Computed values

Within rVV10, trigonal Hf$_{3}$TaSe$_{7}$Te (P3m1) (under uniaxial strain of -3% in the [0001] direction) is found to have a mean density of states in a window of roughly ±0.4 eV centred on E$_{F}$ of 0.295 states/eV per atom, a strain energy E$_{s}$ of 3.522 meV/atom and a σ (uniaxial, tension positive) of -1.541 GPa.